Calculated properties

| formula | case | functional | remark | effective coordination of Yb atoms | average first-shell bond length of Yb [Å] | effective coordination of Zr atoms | average first-shell bond length of Zr [Å] | effective coordination of O atoms | average first-shell bond length of O [Å] |
|---|---|---|---|---|---|---|---|---|---|
| Yb-substituted polar orthorhombic ZrO₂ with Yb on 18.8% of cation sites and 4.69% of the O sites vacant to compensate it | zero pressure, one Zr₂₆Yb₆O₆₁ SQS | r2SCAN+rVV10 | the polar phase is strongly distorted | 6.8 | 2.272 | 6.5 | 2.137 | 3.4 | 2.156 |